DFT results

Formula; Symmetry; Functional; Remark; Calculated energy gap [eV]; measured
BaHfF6; Cmme, #67; GW (G0W0 from r2SCAN); -; 11.63; -
NaCr3S5; C2/m, #12; hybrid DFT (HSE06); -; 2.10; -
C10H8Br2N2Pd; C2/c; r2SCAN+rVV10; -; 2.17; -
CsRhCdH6; P312, #149; hybrid DFT (HSE06); -; 3.40; -
ZnNiMnTe3; P21/m, #11; hybrid DFT (HSE06); -; 0.00; -
Na2Li8U11W2O44; P-1, #2; hybrid DFT (HSE06); -; 3.29; -
Bi3AsTe3S3; R3m, #160; hybrid DFT (HSE06); -; 0.40; -
Y6Mg23Sb; Fm-3m, #225; DFT (r2SCAN); -; 0.00; -
CaCuZnSi2; I-4m2; DFT (r2SCAN); -; 0.00; -
Y2InSbO7; Imma, #74; hybrid DFT (HSE06); -; 4.03; Y2InSbO7 (pyrochlore, Fd-3m): optical gap 2.62 eV
La6Ir2SeS3; C2/m, #12; r2SCAN+rVV10; -; 0.00; -
PbPaCl6; C2/m, #12; hybrid DFT (HSE06); -; 3.08; -
Cu2MnSiTe4; I-42m; hybrid DFT (HSE06); -; 1.47; -
KNb(PO4)2; C2/c; DFT (r2SCAN); -; 3.27; -
K2ThGeTe4; P2/m, #10; r2SCAN+rVV10; -; 1.48; -
SrInSe2; P1, #1; hybrid DFT (HSE06); -; 1.76; -
Hf2ZrCo4As4; Pm, #6; hybrid DFT (HSE06); -; 0.00; -
MgHgSe2; Cm, #8; hybrid DFT (HSE06); -; 1.50; -
Sc4Hf3ZrN8; R-3m, #166; hybrid DFT (HSE06); -; 0.00; -
Na3PaO4; Cmmm, #65; hybrid DFT (HSE06); -; 4.99; -
Cs2CdCl3F; Immm, #71; r2SCAN+rVV10; -; 4.13; -
PtCu2Al6; Immm; DFT (r2SCAN); -; 0.00; -
NaBa3AuO6; R-3c, #167; hybrid DFT (HSE06); -; 3.56; -
Tl3NdDy2Te6; C2/m, #12; hybrid DFT (HSE06); 4f levels left out; 0.94; -
KVMo2O8; C2/c; hybrid DFT (HSE06); -; 2.58; -
SrPt(BO3)2; R-3; hybrid DFT (HSE06); -; 4.05; -
LaYGeCl2; P3m1, #156; r2SCAN+rVV10; -; 0.44; -
ZnGaAl2; P4/mmm, #123; DFT (r2SCAN); -; 0.00; -
C35H38O5; P1, #1; hybrid DFT (HSE06); -; 5.01; -
BaMg6Ge2; P4/mmm, #123; DFT (r2SCAN); -; 0.00; -
Cu2MnGaS4; I-42m, #121; hybrid DFT (HSE06); -; 0.00; -
Ca2Cu3O4Br2; I4/mmm, #139; DFT (r2SCAN); -; 0.51; -